Relaxed structures from a DFT study of CH2CNH adsorbed on Co/Si-terminated CoSi2(110)

They can include metastable forms and reference structures, such as a clean host or a free molecule. Learned potentials proposed many of the starting structures, and made any amorphous part.

A slab (C2Co30H3NSi60), relaxed in rev-vdW-DF2 with the first 54 atoms held:
96
Lattice="11.3475 0 0 -3.7825 10.6985 0 0 0 25" pbc="T T F"
Co 0 0 6
Si 6.935 0.446 6
Si 9.456 1.337 6
Co 5.043 1.783 6
Si 0.63 2.229 6
Si 3.152 3.12 6
Co -1.261 3.566 6
Si 5.674 4.012 6
Si 8.195 4.904 6
Co 3.783 5.349 6
Si -0.63 5.795 6
Si 1.891 6.687 6
Co -2.522 7.132 6
Si 4.413 7.578 6
Si 6.935 8.47 6
Co 2.522 8.915 6
Si -1.891 9.361 6
Si 0.63 10.253 6
Si 1.261 0.446 7.891
Co 8.195 0.892 7.891
Si 3.783 1.337 7.891
Si 6.304 2.229 7.891
Co 1.891 2.675 7.891
Si 8.826 3.12 7.891
Si 0 4.012 7.891
Co 6.935 4.458 7.891
Si 2.522 4.904 7.891
Si 5.043 5.795 7.891
Co 0.63 6.241 7.891
Si 7.565 6.687 7.891
Si -1.261 7.578 7.891
Co 5.674 8.024 7.891
Si 1.261 8.47 7.891
Si 3.782 9.361 7.891
Co -0.63 9.807 7.891
Si 6.304 10.253 7.891
Co 0 0 9.783
Si 6.935 0.446 9.783
Si 9.456 1.337 9.783
Co 5.043 1.783 9.783
Si 0.63 2.229 9.783
Si 3.152 3.12 9.783
Co -1.261 3.566 9.783
Si 5.674 4.012 9.783
Si 8.195 4.904 9.783
Co 3.783 5.349 9.783
Si -0.63 5.795 9.783
Si 1.891 6.687 9.783
Co -2.522 7.132 9.783
Si 4.413 7.578 9.783
Si 6.935 8.47 9.783
Co 2.522 8.915 9.783
Si -1.891 9.361 9.783
Si 0.63 10.253 9.783
Co 1.883 2.641 11.649
Co 6.985 4.468 11.648
Si 5.075 5.793 11.646
Co 5.6 8.044 11.618
Co -0.617 9.821 11.586
Si 1.248 0.42 11.705
Co 8.204 0.879 11.657
Si 3.81 1.346 11.696
Si 6.314 2.234 11.691
Si 8.842 3.114 11.682
Si 0.006 4.003 11.684
Si 2.531 4.85 11.659
Co 0.63 6.238 11.749
Si 7.514 6.728 11.654
Si -1.282 7.612 11.709
Si 1.267 8.49 11.729
Si 6.31 10.237 11.686
Si 3.702 9.362 11.762
Si 2.088 6.617 13.432
Si 6.966 0.452 13.537
Si 9.51 1.319 13.54
Si 0.588 2.196 13.536
Si 3.187 3.123 13.497
Co 10.063 3.592 13.526
Si 5.749 3.979 13.54
Co 3.896 5.306 13.478
Co 8.624 7.349 13.507
Co 5.077 1.776 13.577
Si 8.215 5.046 13.586
Si -0.771 5.921 13.563
Si 4.385 7.594 13.587
Si -1.759 9.466 13.579
Si 0.515 10.308 13.554
Co 7.567 10.583 13.573
Si 6.639 8.468 13.652
Co 2.383 8.998 13.73
N -0.078 6.764 15.031
C 1.211 7.167 14.989
C 1.821 8.22 15.704
H -0.689 7.15 15.759
H 2.868 8.101 15.993
H 1.218 8.813 16.402

A slab (C2Co30H3NSi60), relaxed in rev-vdW-DF2 with the first 54 atoms held:
96
Lattice="11.3475 0 0 -3.7825 10.6985 0 0 0 25" pbc="T T F"
Co 0 0 6
Si 6.935 0.446 6
Si 9.456 1.337 6
Co 5.043 1.783 6
Si 0.63 2.229 6
Si 3.152 3.12 6
Co -1.261 3.566 6
Si 5.674 4.012 6
Si 8.195 4.904 6
Co 3.783 5.349 6
Si -0.63 5.795 6
Si 1.891 6.687 6
Co -2.522 7.132 6
Si 4.413 7.578 6
Si 6.935 8.47 6
Co 2.522 8.915 6
Si -1.891 9.361 6
Si 0.63 10.253 6
Si 1.261 0.446 7.891
Co 8.195 0.892 7.891
Si 3.783 1.337 7.891
Si 6.304 2.229 7.891
Co 1.891 2.675 7.891
Si 8.826 3.12 7.891
Si 0 4.012 7.891
Co 6.935 4.458 7.891
Si 2.522 4.904 7.891
Si 5.043 5.795 7.891
Co 0.63 6.241 7.891
Si 7.565 6.687 7.891
Si -1.261 7.578 7.891
Co 5.674 8.024 7.891
Si 1.261 8.47 7.891
Si 3.782 9.361 7.891
Co -0.63 9.807 7.891
Si 6.304 10.253 7.891
Co 0 0 9.783
Si 6.935 0.446 9.783
Si 9.456 1.337 9.783
Co 5.043 1.783 9.783
Si 0.63 2.229 9.783
Si 3.152 3.12 9.783
Co -1.261 3.566 9.783
Si 5.674 4.012 9.783
Si 8.195 4.904 9.783
Co 3.783 5.349 9.783
Si -0.63 5.795 9.783
Si 1.891 6.687 9.783
Co -2.522 7.132 9.783
Si 4.413 7.578 9.783
Si 6.935 8.47 9.783
Co 2.522 8.915 9.783
Si -1.891 9.361 9.783
Si 0.63 10.253 9.783
Co 8.185 0.885 11.639
Co 1.904 2.674 11.604
Co 0.634 6.238 11.621
Si -1.228 7.601 11.642
Co -0.625 9.829 11.617
Si 1.264 0.454 11.67
Si 3.791 1.344 11.692
Si 6.297 2.209 11.687
Si 8.843 3.091 11.676
Si 0.009 4.016 11.677
Co 6.953 4.46 11.745
Si 2.514 4.899 11.679
Si 5.029 5.793 11.684
Si 7.598 6.698 11.73
Si 1.259 8.472 11.693
Si 3.766 9.364 11.695
Si 6.301 10.271 11.68
Co 5.693 8.02 11.751
Si 5.515 3.955 13.408
Si 4.279 7.534 13.444
Co 0.016 0.051 13.516
Si 6.94 0.448 13.528
Si 9.451 1.345 13.545
Si 0.684 2.25 13.534
Co -1.217 3.549 13.525
Si -1.88 9.406 13.535
Si 0.561 10.226 13.547
Co 5.023 1.75 13.572
Si 3.082 3.076 13.569
Si 8.286 4.873 13.576
Co 3.714 5.328 13.554
Si -0.615 5.8 13.573
Si 1.811 6.676 13.566
Co -2.436 7.193 13.552
Si 6.943 8.547 13.629
Co 2.48 8.925 13.568
C 7.759 6.786 14.993
N 7.499 5.483 15.113
C 6.899 7.849 15.514
H 6.768 5.123 15.74
H 5.973 7.553 16.03
H 7.439 8.643 16.046

A slab (C2Co30H3NSi60), relaxed in rev-vdW-DF2 with the first 54 atoms held:
96
Lattice="11.3475 0 0 -3.7825 10.6985 0 0 0 25" pbc="T T F"
Co 0 0 6
Si 6.935 0.446 6
Si 9.456 1.337 6
Co 5.043 1.783 6
Si 0.63 2.229 6
Si 3.152 3.12 6
Co -1.261 3.566 6
Si 5.674 4.012 6
Si 8.195 4.904 6
Co 3.783 5.349 6
Si -0.63 5.795 6
Si 1.891 6.687 6
Co -2.522 7.132 6
Si 4.413 7.578 6
Si 6.935 8.47 6
Co 2.522 8.915 6
Si -1.891 9.361 6
Si 0.63 10.253 6
Si 1.261 0.446 7.891
Co 8.195 0.892 7.891
Si 3.783 1.337 7.891
Si 6.304 2.229 7.891
Co 1.891 2.675 7.891
Si 8.826 3.12 7.891
Si 0 4.012 7.891
Co 6.935 4.458 7.891
Si 2.522 4.904 7.891
Si 5.043 5.795 7.891
Co 0.63 6.241 7.891
Si 7.565 6.687 7.891
Si -1.261 7.578 7.891
Co 5.674 8.024 7.891
Si 1.261 8.47 7.891
Si 3.782 9.361 7.891
Co -0.63 9.807 7.891
Si 6.304 10.253 7.891
Co 0 0 9.783
Si 6.935 0.446 9.783
Si 9.456 1.337 9.783
Co 5.043 1.783 9.783
Si 0.63 2.229 9.783
Si 3.152 3.12 9.783
Co -1.261 3.566 9.783
Si 5.674 4.012 9.783
Si 8.195 4.904 9.783
Co 3.783 5.349 9.783
Si -0.63 5.795 9.783
Si 1.891 6.687 9.783
Co -2.522 7.132 9.783
Si 4.413 7.578 9.783
Si 6.935 8.47 9.783
Co 2.522 8.915 9.783
Si -1.891 9.361 9.783
Si 0.63 10.253 9.783
Co 1.889 2.705 11.615
Co 6.922 4.465 11.643
Si 5.028 5.857 11.648
Co 0.587 6.215 11.603
Co 5.716 8.052 11.606
Si 1.289 8.393 11.629
Si 1.315 0.453 11.707
Co 8.094 0.839 11.722
Si 3.807 1.392 11.726
Si 6.268 2.24 11.701
Si 8.799 3.079 11.708
Si -0.048 3.974 11.723
Si 2.5 4.945 11.665
Si 7.588 6.691 11.701
Si -1.279 7.594 11.707
Si 3.785 9.286 11.652
Co -0.532 9.835 11.715
Si 6.334 10.29 11.717
Si 3.066 3.332 13.544
Si 5.571 4.254 13.507
Co 3.685 5.637 13.545
Si -0.667 5.721 13.545
Co 2.619 8.519 13.526
Co 0.079 0.034 13.563
Si 9.415 1.214 13.604
Co 5.006 2.093 13.627
Si 0.73 2.278 13.574
Co 10.049 3.467 13.579
Si 8.151 4.873 13.568
Co 8.816 7.098 13.553
Si 6.966 8.496 13.558
Si -1.828 9.318 13.613
Si 1.571 6.502 13.705
Si 4.734 7.665 13.679
Si 0.606 9.612 13.762
Si 3.474 10.677 13.783
N 4.673 0.419 14.784
C 5.987 0.93 14.85
H 4.025 0.663 15.542
C 6.149 2.194 15.45
H 7.149 2.629 15.48
H 5.455 2.545 16.221

A slab (C2Co30H3NSi60), relaxed in rev-vdW-DF2 with the first 54 atoms held:
96
Lattice="11.3475 0 0 -3.7825 10.6985 0 0 0 25" pbc="T T F"
Co 0 0 6
Si 6.935 0.446 6
Si 9.456 1.337 6
Co 5.043 1.783 6
Si 0.63 2.229 6
Si 3.152 3.12 6
Co -1.261 3.566 6
Si 5.674 4.012 6
Si 8.195 4.904 6
Co 3.783 5.349 6
Si -0.63 5.795 6
Si 1.891 6.687 6
Co -2.522 7.132 6
Si 4.413 7.578 6
Si 6.935 8.47 6
Co 2.522 8.915 6
Si -1.891 9.361 6
Si 0.63 10.253 6
Si 1.261 0.446 7.891
Co 8.195 0.892 7.891
Si 3.783 1.337 7.891
Si 6.304 2.229 7.891
Co 1.891 2.675 7.891
Si 8.826 3.12 7.891
Si 0 4.012 7.891
Co 6.935 4.458 7.891
Si 2.522 4.904 7.891
Si 5.043 5.795 7.891
Co 0.63 6.241 7.891
Si 7.565 6.687 7.891
Si -1.261 7.578 7.891
Co 5.674 8.024 7.891
Si 1.261 8.47 7.891
Si 3.782 9.361 7.891
Co -0.63 9.807 7.891
Si 6.304 10.253 7.891
Co 0 0 9.783
Si 6.935 0.446 9.783
Si 9.456 1.337 9.783
Co 5.043 1.783 9.783
Si 0.63 2.229 9.783
Si 3.152 3.12 9.783
Co -1.261 3.566 9.783
Si 5.674 4.012 9.783
Si 8.195 4.904 9.783
Co 3.783 5.349 9.783
Si -0.63 5.795 9.783
Si 1.891 6.687 9.783
Co -2.522 7.132 9.783
Si 4.413 7.578 9.783
Si 6.935 8.47 9.783
Co 2.522 8.915 9.783
Si -1.891 9.361 9.783
Si 0.63 10.253 9.783
Co 8.142 0.869 11.623
Co 1.923 2.714 11.594
Co 0.596 6.2 11.593
Co 5.724 8.046 11.621
Si 1.268 0.499 11.707
Si 3.783 1.35 11.697
Si 6.306 2.229 11.66
Si 8.828 3.077 11.687
Si -0.008 3.971 11.706
Co 6.936 4.457 11.691
Si 2.531 4.944 11.706
Si 5.043 5.837 11.688
Si 7.565 6.686 11.666
Si -1.263 7.573 11.706
Si 1.257 8.413 11.703
Si 3.796 9.329 11.68
Si 6.289 10.286 11.682
Co -0.624 9.81 11.758
Co 11.22 0.233 13.533
Co 5.097 1.843 13.493
Si 3.175 3.205 13.546
Si 5.564 4.104 13.534
Si 8.313 4.807 13.531
Co 8.778 7.066 13.504
Co 2.651 8.694 13.529
Si -2.068 9.399 13.514
Si 0.789 10.217 13.516
Si 6.918 0.327 13.617
Si 9.175 1.254 13.645
Si 0.869 2.324 13.603
Co 10.134 3.351 13.575
Co 3.742 5.554 13.576
Si -0.646 5.702 13.553
Si 1.663 6.595 13.59
Si 4.687 7.657 13.643
Si 6.947 8.585 13.598
N 0.063 9.988 15.106
C -1.252 9.575 15.217
H 0.608 10.092 15.967
H -2.933 8.973 16.373
C -1.892 9.29 16.378
H -1.393 9.371 17.348

A slab (C2Co30H3NSi60), relaxed in rev-vdW-DF2 with the first 54 atoms held:
96
Lattice="11.3475 0 0 -3.7825 10.6985 0 0 0 25" pbc="T T F"
Co 0 0 6
Si 6.935 0.446 6
Si 9.456 1.337 6
Co 5.043 1.783 6
Si 0.63 2.229 6
Si 3.152 3.12 6
Co -1.261 3.566 6
Si 5.674 4.012 6
Si 8.195 4.904 6
Co 3.783 5.349 6
Si -0.63 5.795 6
Si 1.891 6.687 6
Co -2.522 7.132 6
Si 4.413 7.578 6
Si 6.935 8.47 6
Co 2.522 8.915 6
Si -1.891 9.361 6
Si 0.63 10.253 6
Si 1.261 0.446 7.891
Co 8.195 0.892 7.891
Si 3.783 1.337 7.891
Si 6.304 2.229 7.891
Co 1.891 2.675 7.891
Si 8.826 3.12 7.891
Si 0 4.012 7.891
Co 6.935 4.458 7.891
Si 2.522 4.904 7.891
Si 5.043 5.795 7.891
Co 0.63 6.241 7.891
Si 7.565 6.687 7.891
Si -1.261 7.578 7.891
Co 5.674 8.024 7.891
Si 1.261 8.47 7.891
Si 3.782 9.361 7.891
Co -0.63 9.807 7.891
Si 6.304 10.253 7.891
Co 0 0 9.783
Si 6.935 0.446 9.783
Si 9.456 1.337 9.783
Co 5.043 1.783 9.783
Si 0.63 2.229 9.783
Si 3.152 3.12 9.783
Co -1.261 3.566 9.783
Si 5.674 4.012 9.783
Si 8.195 4.904 9.783
Co 3.783 5.349 9.783
Si -0.63 5.795 9.783
Si 1.891 6.687 9.783
Co -2.522 7.132 9.783
Si 4.413 7.578 9.783
Si 6.935 8.47 9.783
Co 2.522 8.915 9.783
Si -1.891 9.361 9.783
Si 0.63 10.253 9.783
Co 8.188 0.883 11.592
Co 1.902 2.671 11.592
Si 2.498 4.892 11.64
Co -0.659 9.809 11.626
Si 1.255 0.459 11.683
Si 3.791 1.333 11.695
Si 6.284 2.218 11.682
Si 8.86 3.102 11.707
Si 0.013 4.019 11.681
Co 6.953 4.435 11.664
Si 5.07 5.761 11.662
Co 0.656 6.276 11.659
Si 7.556 6.687 11.694
Si -1.25 7.591 11.66
Co 5.668 8.039 11.742
Si 3.728 9.372 11.745
Si 6.302 10.276 11.721
Si 1.272 8.525 11.757
Si 4.29 7.425 13.411
Co -0.002 0.198 13.537
Si 6.998 0.59 13.506
Si 5.605 3.977 13.5
Si 8.284 4.909 13.5
Co 3.703 5.274 13.471
Si -0.618 5.754 13.544
Co -2.463 7.144 13.491
Si 9.322 1.317 13.597
Co 5.043 1.719 13.579
Si 0.812 2.34 13.591
Si 3.153 3.056 13.565
Co -1.183 3.492 13.57
Si 1.863 6.751 13.601
Si 7.029 8.592 13.612
Si -1.931 9.43 13.599
Si 0.464 10.23 13.577
Co 2.451 9.106 13.745
C 4.756 8.322 14.998
N 3.749 9.111 15.257
C 6.153 8.381 15.411
H 6.525 7.407 15.765
H 3.875 9.819 15.995
H 6.426 9.186 16.109
